DFT results

* Ti₅Ni₄P₄ (No. 2), point defect Pt_Ni, substitution level 1/8: BEEF-vdW density of states within about 0.4 eV of the Fermi level 0.690 states/eV per atom
* LaRh₆Se₈ (No. 148), point defect V_Se (q = 0) (3-fold site), supercell size: 30 atoms: r2SCAN+SOC density of states within about 0.4 eV of the Fermi level 0.490 states/eV per atom
* BaSc2Pt2 (I4/mmm): DFT (PBEsol) density of states within about 0.4 eV of the Fermi level 0.819 states/eV per atom
* Ta₇Cu₆ (No. 166): r2SCAN+SOC density of states within about 0.4 eV of the Fermi level 0.728 states/eV per atom
* BaCa2ScTi2O9 (P-3m1): r2SCAN meta-GGA (remark: doubtful) density of states within about 0.4 eV of the Fermi level 0.418 states/eV per atom
* copper germanium selenide (No. 8): DFT (PBEsol) (remark: doubtful: it relaxed to a cell whose proportions differ from the given one's by over 8%) density of states within about 0.4 eV of the Fermi level 0.207 states/eV per atom
* HfGa2-type TiAl₂, point defect Sn_Ti, substitution level 1/8: HSE06 hybrid DFT density of states within about 0.4 eV of the Fermi level 0.381 states/eV per atom
* Y₅Zn₂Bi (No. 140), point defect V_Y (q = 0) (12-fold site), supercell size: 32 atoms: r2SCAN meta-GGA density of states within about 0.4 eV of the Fermi level 0.788 states/eV per atom
* MAX-phase Mo₂GaC, point defect Li_Mo, substitution level 1/16: r2SCAN meta-GGA density of states within about 0.4 eV of the Fermi level 0.507 states/eV per atom
* TaNb₃W₂C₃ (No. 156): DFT-LDA density of states within about 0.4 eV of the Fermi level 0.399 states/eV per atom
* Ta₄CuGa (No. 124), point defect W_Ta, substitution level 1/16: optB86b-vdW density of states within about 0.4 eV of the Fermi level 0.747 states/eV per atom
* PdCu4Ni2 (P-1): BEEF-vdW density of states within about 0.4 eV of the Fermi level 0.889 states/eV per atom
* Ba₂AgZn₄Ge₃ (No. 115), point defect V_Zn (q = 0) (site 2 of 3), supercell size: 40 atoms: r2SCAN meta-GGA density of states within about 0.4 eV of the Fermi level 0.334 states/eV per atom
* Sn4S5SeTe2 (Pm), Br substituting for S (site 5 of 5), 1 in 10: vdW-DF2 density of states within about 0.4 eV of the Fermi level 0.279 states/eV per atom
* Pt4Se7Te (P3m1), Cl substituting for Se (site 1 of 7), 1 in 21: DFT-LDA density of states within about 0.4 eV of the Fermi level 0.330 states/eV per atom
* tantalum disulfide (No. 166), point defect Pb_Ta, substitution level 1/8: r2SCAN+rVV10 density of states within about 0.4 eV of the Fermi level 0.441 states/eV per atom
* MnPd₂Au (No. 123): DFT (PBEsol) density of states within about 0.4 eV of the Fermi level 0.484 states/eV per atom, spin polarisation near the Fermi level 18.23 %, largest spin moment on one atom 3.985 μB
* TaNi4P2 (P42/mnm), neutral P vacancy, 28-atom cell: HSE06 hybrid DFT density of states within about 0.4 eV of the Fermi level 0.499 states/eV per atom
* TiVGe (No. 62): DFT (PBEsol) density of states within about 0.4 eV of the Fermi level 0.663 states/eV per atom
* ordered Hf₀.₂₅Zr₀.₂₅Ti₁.₅Mn (No. 139): r2SCAN meta-GGA density of states within about 0.4 eV of the Fermi level 1.108 states/eV per atom, shear modulus (Hill average) 51.01 GPa, Young's modulus (Hill average) 136.8 GPa, energy of mixing from ZrTi3Mn2 and HfTi3Mn2 in the P4/mmm structure 0.004 meV/atom, Poisson's ratio (Hill average) 0.341, longitudinal speed of sound in a polycrystal 5.490 km/s
* ZrMnGa₅ (No. 123), point defect Al_Ga (12-fold site), substitution level 1/20: r2SCAN meta-GGA density of states within about 0.4 eV of the Fermi level 0.381 states/eV per atom, spin polarisation near the Fermi level -8.04 %, net spin moment of the cell 9.422 μB, largest spin moment on one atom 2.754 μB
* C15 TaV2 (Fd-3m), Nb substituting for Ta, 1 in 8: r2SCAN+rVV10 density of states within about 0.4 eV of the Fermi level 1.344 states/eV per atom
* Au₄In₂Sb (No. 11), point defect V_In (q = 0) (6-fold site), supercell size: 28 atoms: HSE06 hybrid DFT density of states within about 0.4 eV of the Fermi level 0.330 states/eV per atom
* Pd₉Au₂Zn (No. 123), point defect Cu_Pd (site 1 of 4), substitution level 1/18: vdW-DF3-opt1 density of states within about 0.4 eV of the Fermi level 1.013 states/eV per atom